Simulation summary

Task: estimate the PBEsol result for AsBNb2 (P6_3/mmc, hexagonal).
Answer: near-Fermi-level density of states (DOS, window half-width ≈ 0.2 eV) 0.296 states/eV per atom, G_VRH 132.1 GPa, E_VRH 326.2 GPa, second-order elastic constant C11 323.5 GPa, second-order elastic constant C12 123.6 GPa and second-order elastic constant C13 146.8 GPa

Task: estimate the HISS result for Pt2ScZn3 (P6/mmm, hexagonal) (+1% biaxial strain parallel to (0001), zero out-of-plane strain).
Answer: near-Fermi-level density of states (DOS, window half-width ≈ 0.2 eV) 0.488 states/eV per atom, strain energy per atom 2.902 meV atom⁻¹ and average in-plane stress (tensile positive) 2.831 GPa

Q: What does PBEsol+SOC give for L12 AgPt3 (remark: doubtful)?
A: The near-Fermi-level density of states (DOS, window half-width ≈ 0.2 eV) is 0.998 states/eV per atom.

Q: What does SCAN give for AlHf2Nb (P4/mmm, tetragonal)?
A: The near-Fermi-level density of states (DOS, window half-width ≈ 0.2 eV) is 1.074 states/eV per atom and the mean magnitude of the group velocity on the Fermi surface is 3.082 10⁵ m/s.

Task: estimate the HSE06 result for Os2Se5 (C2/m, monoclinic) (remark: doubtful).
Answer: near-Fermi-level density of states (DOS, window half-width ≈ 0.2 eV) 0.272 states/eV per atom

Q: What does r2SCAN give for K2NiO2Se2Sr2 (I4/mmm, tetragonal)?
A: The near-Fermi-level density of states (DOS, window half-width ≈ 0.2 eV) is 0.100 states/eV per atom, the spin polarization near the Fermi level is -61.29 % and the largest on-site spin moment is 1.650 μ_B.

Q: What does HSEsol give for AlMg3Sc3Zn2 (P-62m, hexagonal) (lattice parameters set to Mg3Y3Zn2Al values)?
A: The near-Fermi-level density of states (DOS, window half-width ≈ 0.2 eV) is 0.414 states/eV per atom.

Q: What does HISS give for CuV (Pm-3m, cubic) (lattice parameters set to VRu values)?
A: The near-Fermi-level density of states (DOS, window half-width ≈ 0.2 eV) is 0.258 states/eV per atom and the mean magnitude of the group velocity on the Fermi surface is 2.957 10⁵ m/s.

Task: estimate the OFR2 result for AgSnZr (I4mm, tetragonal) (lattice parameters set to ZrAgAl values).
Answer: near-Fermi-level density of states (DOS, window half-width ≈ 0.2 eV) 0.512 states/eV per atom and mean magnitude of the group velocity on the Fermi surface 4.914 10⁵ m/s

Task: estimate the optB88-vdW result for MoSnW (I4/mmm, tetragonal) (+0.5% isotropic strain within the (001) plane).
Answer: near-Fermi-level density of states (DOS, window half-width ≈ 0.2 eV) 0.355 states/eV per atom

Task: estimate the PBEsol result for ErGeS (P4/nmm, tetragonal).
Answer: near-Fermi-level density of states (DOS, window half-width ≈ 0.2 eV) 1.738 states/eV per atom, spin polarization near the Fermi level -74.03 % and largest on-site spin moment 2.600 μ_B

Q: What does PBEsol give for AuInSn (F-43m, cubic) (lattice parameters set to InNiSn values)?
A: The near-Fermi-level density of states (DOS, window half-width ≈ 0.2 eV) is 0.250 states/eV per atom, the mean magnitude of the group velocity on the Fermi surface is 11.41 10⁵ m/s, the direction-averaged ωp is 6.805 eV and the ρ0λ averaged over transport directions is 12.99 10⁻¹⁶ Ω m².

Q: What does r2SCAN give for YRhAuCu (Pmmm) (on the lattice of YRhAuAg)?
A: The near-Fermi-level density of states (DOS, window half-width ≈ 0.2 eV) is 0.139 states/eV per atom, the direction-averaged ωp is 3.502 eV and the ρ0λ averaged over transport directions is 34.07 10⁻¹⁶ Ω m².

Task: estimate the MGGAC result for CuGa2SnSr (Imm2, orthorhombic) (lattice parameters set to SrAuGa2Sn values).
Answer: near-Fermi-level density of states (DOS, window half-width ≈ 0.2 eV) 0.344 states/eV per atom

Q: What does rVV10 give for TiNiCuAl (P63mc)?
A: The near-Fermi-level density of states (DOS, window half-width ≈ 0.2 eV) is 0.654 states/eV per atom.

Task: estimate the r2SCAN result for CNNbTi (P-3m1, trigonal).
Answer: near-Fermi-level density of states (DOS, window half-width ≈ 0.2 eV) 0.327 states/eV per atom

Task: estimate the LAK result for A15 AuTa3 (+1% [001] uniaxial strain).
Answer: near-Fermi-level density of states (DOS, window half-width ≈ 0.2 eV) 1.234 states/eV per atom

Q: What does WC give for PdSbZr6 (Pm-3, cubic) (lattice parameters set to Ti6PdSb values) (remark: doubtful)?
A: The near-Fermi-level density of states (DOS, window half-width ≈ 0.2 eV) is 0.546 states/eV per atom.

Task: estimate the OFR2 result for Rh2PdSb (I4/mmm).
Answer: near-Fermi-level density of states (DOS, window half-width ≈ 0.2 eV) 1.004 states/eV per atom and mean magnitude of the group velocity on the Fermi surface 3.108 10⁵ m/s

Task: estimate the PBEsol+SOC result for Ag2RhTi (I4/mmm, tetragonal) (at 3 GPa).
Answer: near-Fermi-level density of states (DOS, window half-width ≈ 0.2 eV) 0.415 states/eV per atom and mean magnitude of the group velocity on the Fermi surface 4.048 10⁵ m/s

Task: estimate the HSE06 result for AuGaHf4 (I422, tetragonal).
Answer: near-Fermi-level density of states (DOS, window half-width ≈ 0.2 eV) 0.930 states/eV per atom

Task: estimate the r2SCAN result for PdScSi (P-62m, hexagonal).
Answer: near-Fermi-level density of states (DOS, window half-width ≈ 0.2 eV) 0.528 states/eV per atom

Task: estimate the mBEEF result for RhNiCu2 (Fm-3m) (on the lattice of RhNiZn2).
Answer: near-Fermi-level density of states (DOS, window half-width ≈ 0.2 eV) 0.909 states/eV per atom, mean magnitude of the group velocity on the Fermi surface 2.410 10⁵ m/s, spin polarization near the Fermi level -59.07 % and largest on-site spin moment 1.005 μ_B

Task: estimate the HSE06 result for CdGa3Rh2 (Fmmm, orthorhombic).
Answer: near-Fermi-level density of states (DOS, window half-width ≈ 0.2 eV) 0.356 states/eV per atom, G_VRH 52.31 GPa, E_VRH 137.5 GPa, Voigt-Reuss-Hill Poisson ratio ν_VRH 0.314, polycrystalline longitudinal sound velocity 4.867 km/s and shear sound speed (polycrystalline) 2.533 km/s

Task: estimate the r2SCAN result for Ba2Cl2SiSr (Immm, orthorhombic).
Answer: near-Fermi-level density of states (DOS, window half-width ≈ 0.2 eV) 0.139 states/eV per atom

Task: estimate the PBEsol result for MoPtW2 (Pmmm, orthorhombic).
Answer: near-Fermi-level density of states (DOS, window half-width ≈ 0.2 eV) 0.842 states/eV per atom, mean magnitude of the group velocity on the Fermi surface 4.113 10⁵ m/s, direction-averaged ωp 6.074 eV and ρ0λ averaged over transport directions 7.691 10⁻¹⁶ Ω m²

Task: estimate the r2SCAN result for YAuInAl4 (P4/mmm).
Answer: near-Fermi-level density of states (DOS, window half-width ≈ 0.2 eV) 0.283 states/eV per atom

Task: estimate the LDA result for GeSiSn (P-3m1, trigonal) (+4.5% biaxial strain parallel to (0001), zero out-of-plane strain).
Answer: near-Fermi-level density of states (DOS, window half-width ≈ 0.2 eV) 0.071 states/eV per atom

Task: estimate the PBEsol+SOC result for Mn3Pb (P6_3/mmc, hexagonal).
Answer: near-Fermi-level density of states (DOS, window half-width ≈ 0.2 eV) 1.369 states/eV per atom, largest on-site spin moment 1.584 μ_B and largest orbital moment magnitude on any atom 0.020 μ_B

Q: What does WC give for hcp In (P63/mmc)?
A: The near-Fermi-level density of states (DOS, window half-width ≈ 0.2 eV) is 0.480 states/eV per atom and the mean magnitude of the group velocity on the Fermi surface is 12.99 10⁵ m/s.

Q: What does HSE06 give for SnTa3 (P4/mmm, tetragonal)?
A: The near-Fermi-level density of states (DOS, window half-width ≈ 0.2 eV) is 0.699 states/eV per atom and the mean magnitude of the group velocity on the Fermi surface is 3.629 10⁵ m/s.

Q: What does LDA give for TiVWN3 (P-6)?
A: The near-Fermi-level density of states (DOS, window half-width ≈ 0.2 eV) is 0.096 states/eV per atom.